{"formula": "F-decorated O vacancy near the Al2O3 interface on the As-terminated GaAs(001) surface", "case": "1.8 Å inside the amorphous Al2O3 layer from interface 1, the top As-terminated (001) GaAs face", "xc": "DFT (r2SCAN)", "remark": "one site in one model; the glass itself may hold the carrier; includes a wider rearrangement of the stack; its depth differs with its charge; the same calculation in HSE06 missed its lab check", "(+1/-1) charge transition level above the VBM of GaAs [eV]": 0.35}
{"formula": "interstitial H atom near the interface of Al0.25Ga0.75As strained in-plane to GaAs(001)", "case": "z = 7.0 Å into GaAs from interface 2, at charge +1 1 As and 1 Ga neighbours, at charge -1 1 Ga neighbours", "xc": "hybrid DFT (HSE06)", "remark": "one site in one model; a metastable level; this method missed its lab check", "(+1/0) charge transition level above the VBM of GaAs [eV]": 1.24, "E_C − E_t (+1/0, GaAs) [eV]": 0.01, "(+1/0) charge transition level above the VBM of Al0.25Ga0.75As [eV]": 1.37, "E_C − E_t (+1/0, Al0.25Ga0.75As) [eV]": 0.20}
{"formula": "As vacancy near the HfO2/Ga-terminated GaAs(001) interface", "case": "GaAs side of interface 1 (upper cation-terminated (001) face, against HfO2), 4.7 Å deep, coordinated by 4 Ga", "xc": "DFT (r2SCAN)", "remark": "one site in one model; one charge is only metastable; the same calculation in HSE06 missed its lab check", "(+3/+2) charge transition level above the VBM of GaAs [eV]": -0.26, "(+3/+1) charge transition level above the VBM of GaAs [eV]": -0.38, "(+2/+1) charge transition level above the VBM of GaAs [eV]": -0.50}
{"formula": "interstitial H near the interface of pseudomorphic In0.5Ga0.5P on GaAs(001)", "case": "4.2 Å into the GaAs from interface 1, bonded to 1 As + 1 Ga at charge +1, bonded to 1 Ga at charge -1", "xc": "TASK", "remark": "one site in one model; a metastable level in HSE06; the same calculation in HSE06 missed its lab check", "(+1/0) charge transition level above the VBM of GaAs [eV]": 1.19}